DFT results

When PtSO$_{4}$ (I222) is calculated with r2SCAN+rVV10 shifted to the HSE06 gap, the refractive index in the long-wavelength limit is 1.89, the ε$_{∞}$ is 3.59, the index of refraction at 589 nm is 1.93, the static electronic birefringence is 0.319, the optical birefringence at 589 nm is 0.363 and the Abbe no. is 30.